r²SCAN+rVV10 gives orthorhombic CoAgSiGe in Pmc21 (remark: doubtful: it includes the strain energy of another functional's geometry) an E_form of 0.03 eV per atom.